Simulation summary

1. Ag$_2$GeSSe$_2$ in Cmc2$_1$, No. 36, (100) slab, 18.2 Å film: HISS calculated band-gap energy 1.91 eV
2. IrIn2 in I4/mcm: PET-MAD-S 1.6 (machine-learned potential) formation energy from the elements -0.22 eV atom⁻¹
3. Hf$_5$TiN$_6$ in P$\bar{6}$m2, No. 187, $\mathrm{Nb_{Hf}}$ (site 3 of 3), 1 in 20: r2SCAN cell parameter a 3.108 angstrom, c 16.14 angstrom, doped-site bond distance d$_{avg}$, averaged over the 6 nearest neighbours 2.241 angstrom, relative variation of the volume per atom -0.394 %
4. WTiC$_2$ in P31m, No. 157, (10$\bar{1}$0) slab, 14.8 Å film: r2SCAN specific surface energy 1.75 J m-2
5. NiCuTe in P4/nmm, No. 129: PBEsol DOS near E$_F$ (about ±0.2 eV) 0.491 states/eV per atom, Voigt–Reuss–Hill shear modulus 38.45 GPa, isotropic Young's modulus in the Voigt–Reuss–Hill (VRH) scheme 103.7 GPa, C11 170.5 GPa, C12 65.88 GPa, C13 93.29 GPa
6. ScHfIr$_2$, (100)-cut slab, about 9 Å thick ({110} on the underlying cubic axes): PBEsol DOS near E$_F$ (about ±0.2 eV) 0.596 states/eV per atom
7. CoPdSb$_2$ in P$\bar{3}$m1, No. 164: rMS-RPBEl DOS near E$_F$ (about ±0.2 eV) 0.581 states/eV per atom, average electron speed at the Fermi level 5.306 10⁵ m/s
8. ScCuZnAl in F-43m, Mn substituting for Sc, 1 in 8: PBEsol energy of substitution 1.98 eV
9. Au$_4$Ag$_4$Sn in I4/mmm, No. 139: r2SCAN (remark: doubtful) DOS near E$_F$ (about ±0.2 eV) 0.227 states/eV per atom
10. SrLaIr in P3m1, Ce substituting for La, 1 in 9: HSEsol DOS near E$_F$ (about ±0.4 eV) 0.479 states/eV per atom
11. La2Ni2FeRuAl4 in P-4m2: r2SCAN calculated band-gap energy 0.00 eV
12. Y$_6$Ni$_6$Al$_2$Ga in Immm, No. 71: PBEsol DOS near E$_F$ (about ±0.4 eV) 0.785 states/eV per atom, mixing energy relative to Y$_2$Ni$_2$Ga and Y$_2$Ni$_2$Al in the Immm structure -0.230 meV atom⁻¹
13. Ir2ZnAl in P4/mmm: SevenNet-0 (machine-learned potential) average volume per atom 14.1 Å³ per atom
14. Mg$_8$Pd$_2$Sn$_3$ in Cmmm, No. 65, (100) slab, 8.7 Å film: HSE06 calculated band-gap energy 0.00 eV
15. IrRuCo2Ni4Al8 in Fmm2: r2SCAN spin polarisation of the electronic states near the Fermi level -6.45 %
16. BaCaRu$_2$O$_6$ in Pmn2$_1$, No. 31: PBEsol mass density 6.621 g/cm3, mean NN distance 2.072 angstrom, cell parameter a 7.781 angstrom, lattice parameter b 5.551 angstrom, c 5.522 angstrom, mean bond length at the Ca site for 8-fold coordination 2.538 angstrom